First-principles data

At the HSE06 level, Li6PN (space group P-6m2) (m/n superlattice, m = 1, n = 1) shows a ΔEf of -0.48 eV/atom.
At the SevenNet-l3i5 (machine-learned potential) level, CsK2Al3Bi3H3 (space group R3) shows a ΔEf of -0.28 eV/atom.
At the HSE06 level, Ba2RuRhGe2 (space group P-4m2) (remark: doubtful: it relaxed to a cell whose proportions differ from the given one's by over 8%) shows a ΔEf of -0.69 eV/atom.
At the TM level, CaMgAg (space group I4mm) shows a ΔEf of -0.12 eV/atom.
According to PBEsol, InGaO3 (space group Pcca) has a ΔEf of -1.69 eV/atom.
At the r²SCAN level, Cu4Bi (space group I4/m) shows a ΔEf of 0.24 eV/atom.
At the HSE06 level, ordered Zn0.5Cd0.5Se0.25S0.75 (space group P1) shows a ΔEf of -0.76 eV/atom.
According to r²SCAN, VWNbRu (space group F-43m) has a ΔEf of -0.10 eV/atom.
At the vdW-DF-C09 level, SrSb2O4 (space group C2/m) (remark: doubtful: it relaxed to a cell whose proportions differ from the given one's by over 8%) shows a ΔEf of -1.96 eV/atom.
According to HSE06, ordered Ta0.5Nb0.5CoSi0.25Ge0.75 (space group I-42m) has a ΔEf of -0.46 eV/atom.
At the PBEsol level, LaScNiCu (space group Amm2) shows a ΔEf of -0.24 eV/atom.
At the r²SCAN level, Cd2Hg3Te5 (space group R3m) shows a ΔEf of -0.34 eV/atom.
At the r²SCAN level, Na2PbGeTe3Se (space group Cm) shows a ΔEf of -0.64 eV/atom.
According to SCAN, Sr2AuN (space group R-3m) (remark: doubtful: it includes the strain energy of another functional's geometry) has a ΔEf of -0.80 eV/atom.
According to LDA, ordered TiTe0.75Se0.25 (space group C2) (remark: doubtful: it includes the strain energy of another functional's geometry) has a ΔEf of -0.78 eV/atom.
According to PBEsol, YScZnAg (space group P4mm) has a ΔEf of -0.34 eV/atom.